Simulation summary

## TiPd4Zn2In (P4/mmm)
r2SCAN meta-GGA results
absorption cross section per unit volume of a small sphere in water from 400 to 700 nm: 15 μm²/μm³
absorption cross section per unit volume of a small sphere in water from 700 to 1350 nm: 6.7 μm²/μm³

## F8MnZn3 (Cm, #8)
r²SCAN+U results
hole eff. mass (2° from [10−1]): 12 m0
hole effective mass mh* at 22° from the (001) normal: 21 m0